First-principles data

In2Al3N5 (space group R-3m), +2% uniaxial strain along [11-20] / HSE06 / calculated min. direct gap 3.549 eV
Cs5AuO2Te (space group P4/mmm) / PBEsol (remark: doubtful) / m_h* (harmonic average over directions) 1.726 m0
orthorhombic WPt (space group Pmma, #51) / LDA / Debye temperature from elastic wave velocities 381.1 K
tetragonal Sc2ZrCu3 (space group P4/mmm, #123) / HSE06 (remark: doubtful: it includes the strain energy of another functional's geometry) / formation enthalpy -0.20 eV/atom
orthorhombic TaPd5 (space group Cmmm, #65) / r2SCAN / V/N 15.2 A^3/atom
tetragonal PtS (space group P4_2/m, #84), -1.5% (001) biaxial strain / PBEsol (remark: without LO-TO splitting) / highest Γ-point phonon frequency 450 cm^-1
trigonal BaFeAsO6 (space group P312, #149), using the BaRuAsO6 cell parameters / r2SCAN / maximum site-projected spin moment 2.538 Bohr magnetons
triclinic N2IBrCl2 (space group P-1, #2) / r2SCAN+D4 / V/N 30.0 A^3/atom
Mg2Ga (space group P63/mmc) / r2SCAN / calculated band gap 0.00 eV
triclinic RbCdIrBrCl5 (space group P1, #1) / TM (remark: doubtful) / m_h* (harmonic average over directions) 2.614 m0
cristobalite-type PNO (space group I2_12_12_1, #24), +1.6% [100] uniaxial strain / r2SCAN+D4 / calculated band gap 5.83 eV
KInCl2 (space group R-3m) / DD-RSH-CAM / calculated band gap 3.29 eV
tetragonal CsCuC2 (space group P4/mmm, #123) / SCAN / effective mass of electrons 0.44 m0
rhombohedral Ga4B3P7 (space group R3m, #160) / PET-OMAD-S (machine-learned potential) / shear modulus (VRH average) 61.33 GPa / Hill-averaged Young's modulus 153.7 GPa / C11 181.0 GPa / C12 59.81 GPa / C13 54.80 GPa / C33 237.3 GPa
orthorhombic BaCaF4 (space group Cmc2_1, #36) / DD-PBE0+SOC / calculated min. direct gap 11.54 eV
orthorhombic TaNb3Au6 (space group Amm2, #38) / r2SCAN+SOC (remark: doubtful: it includes the strain energy of another functional's geometry) / formation enthalpy -0.16 eV/atom
rhombohedral CsZnSb (space group R3m, #160) / r2SCAN / m_h* (harmonic average over directions) 0.117 m0
rhombohedral SrAlGaB2O7 (space group R3, #146), +3% (0001) biaxial strain / r2SCAN+D3(BJ) / calculated band gap 4.80 eV
monoclinic Fr2Rb3KH6 (space group Cm, #8) / PBEsol (remark: doubtful) / effective mass of electrons 0.41 m0
cubic MgSr2Zn (space group Fm-3m, #225) / optB86b-vdW / V/N 32.0 A^3/atom
tetragonal Ti2Li (space group I4/mmm, #139), using the Ti2Ag cell parameters / HISS / lowest ω_opt(Γ) (< 0 if imaginary) 257.9 cm^-1
tetragonal ScSbSe (space group I4/mmm, #139), using the ScAsSe cell parameters / HSE06 (remark: without LO-TO splitting) / highest Γ-point phonon frequency 246 cm^-1
monoclinic CaZrGe2O7 (space group C2, #5) / r2SCAN / V/N 13.4 A^3/atom
L12 VPt3, +3% [001] uniaxial strain, lateral dimensions fixed / r2SCAN+SOC / density of states within about 0.2 eV of the Fermi energy 0.947 states/eV per atom / maximum site-projected spin moment 1.715 Bohr magnetons / magnitude of the largest atomic orbital magnetic moment 0.050 Bohr magnetons; vs expt.: unstrained VPt3 (phase not stated): ordered moment = 1 μB (for V, 1.7 K, atomically ordered)